DFT results

B6P5As [Cm, monoclinic], As(i)×, 24-atom cell by hybrid DFT (HSE06) -> calculated highest occupied to lowest unoccupied eigenvalue gap 0.000 eV
AlIn2PAs2 [P3m1, trigonal], Si(As) (site 3 of 4), 1 in 16 by PBEsol+D3(BJ) (remark: doubtful: the moment doesn't fit the electron count, so bands are partly filled on this k-mesh) -> calculated highest occupied to lowest unoccupied eigenvalue gap 0.000 eV
TiAg3NaSe4 [P-43m, cubic], Cl(Se), 1 in 16 by hybrid DFT (HSE06) -> calculated highest occupied to lowest unoccupied eigenvalue gap 1.222 eV, net spin magnetisation per cell 1 μB, largest on-site spin moment 0.906 μB
YScIn2N4 [I4/mmm] by DFT-PBEsol -> calculated highest occupied to lowest unoccupied eigenvalue gap 0.050 eV
pyrite-type PdN2 [Pa-3], As substituting for Pd, 6.25% As by DFT (r2SCAN) (remark: doubtful: a missing or small moment may come from starting with too little spin, or none) -> calculated highest occupied to lowest unoccupied eigenvalue gap 0.000 eV
ordered Mg0.5Cd0.25Zn0.25O [Pm, monoclinic], V(Mg)× (site 1 of 4), 32-atom cell by hybrid DFT (HSE06) -> calculated highest occupied to lowest unoccupied eigenvalue gap 1.111 eV, net spin magnetisation per cell 2 μB, largest on-site spin moment 0.641 μB
H4MnPO5F [P-1], neutral H vacancy (site 2 of 4), 24-atom cell by hybrid DFT (HSE06) -> calculated highest occupied to lowest unoccupied eigenvalue gap 2.485 eV, net spin magnetisation per cell 9 μB, largest on-site spin moment 4.439 μB
ordered ZnS0.25Te0.75 [P3m1, trigonal], Bi(Te) (site 2 of 3), 1 in 12 by DD-r2SCANH -> calculated highest occupied to lowest unoccupied eigenvalue gap 0.000 eV
FeLiO3 [P1, triclinic] by DFT-PBEsol (remark: not the ground state) -> calculated highest occupied to lowest unoccupied eigenvalue gap 0.137 eV
Cu3PSe4 [Pmn21], Ti substituting for Cu (site 1 of 2), 1 in 12 by DFT (r2SCAN) -> calculated highest occupied to lowest unoccupied eigenvalue gap 0.000 eV
alpha-PbO2, S(O), 1 in 16 by hybrid DFT (HSE06) -> calculated highest occupied to lowest unoccupied eigenvalue gap 0.163 eV
SnSrK2Cl6 [R3, rhombohedral], Li(i)×, 30-atom cell by DD-r2SCANH -> calculated highest occupied to lowest unoccupied eigenvalue gap 3.379 eV, net spin magnetisation per cell 1 μB, largest on-site spin moment 0.373 μB
VNbNa2S4 [P-6m2, hexagonal], Hf(V), 1 in 4 by hybrid DFT (HSE06) (remark: doubtful: the k-mesh, or the interpolation on it, may be too coarse) -> calculated highest occupied to lowest unoccupied eigenvalue gap 0.000 eV, net spin magnetisation per cell 0.500 μB, largest on-site spin moment 0.097 μB
B7P4AsSb2 [Cm, monoclinic], V(P)× (site 2 of 4), 28-atom cell by DFT-PBEsol -> calculated highest occupied to lowest unoccupied eigenvalue gap 0.000 eV
InGa4AsSb4 [Cm] by DFT (LDA) (remark: doubtful: the k-points may have missed a band edge, or a crossing of bands) -> calculated highest occupied to lowest unoccupied eigenvalue gap 0.110 eV
Pb3SSeTe [Imm2], In substituting for Pb (site 3 of 3), 16.7% In by WC -> calculated highest occupied to lowest unoccupied eigenvalue gap 0.000 eV
ordered Sn0.25Si0.25Ge0.5 [P-4m2, tetragonal], Sb(Sn) (site 1 of 2), 12.5% Sb by vdW-DF3-opt1 -> calculated highest occupied to lowest unoccupied eigenvalue gap 0.000 eV
MnV2Br6 [C2/m, monoclinic], v(Br)× (next to 3 V), 27-atom cell by DFT (LDA) (remark: not the ground state; doubtful: the moment doesn't fit the electron count, so bands are partly filled on this k-mesh) -> calculated highest occupied to lowest unoccupied eigenvalue gap 0.000 eV
β-Al9Mn3Si, Ga(Al) (13-fold site), 1 in 18 by DFT-PBEsol (remark: doubtful: the moment doesn't fit the electron count, so bands are partly filled on this k-mesh) -> calculated highest occupied to lowest unoccupied eigenvalue gap 0.000 eV
PtS [P42/m, tetragonal], B(Pt) (site 1 of 3), 1 in 16 by MS-PBEl -> calculated highest occupied to lowest unoccupied eigenvalue gap 0.000 eV
ZrSn4S6Se4 [P3m1], N substituting for S (site 4 of 6), 1 in 18 by DFT (LDA) -> calculated highest occupied to lowest unoccupied eigenvalue gap 0.000 eV
Sn3TiS4Te4 [Cm, monoclinic], S(Sn)× (next to 3 S and 3 Te), 24-atom cell by rev-vdW-DF2 -> calculated highest occupied to lowest unoccupied eigenvalue gap 0.000 eV
ordered In0.5Ga0.25Al0.25As [P3m1, trigonal], Ge(In) (site 1 of 2), 1 in 8 by BEEF-vdW -> calculated highest occupied to lowest unoccupied eigenvalue gap 0.000 eV
ordered Sn0.0625Ge0.875Si0.0625 [P3m1, trigonal] by GFN1-xTB (tight binding) -> calculated highest occupied to lowest unoccupied eigenvalue gap 0.000 eV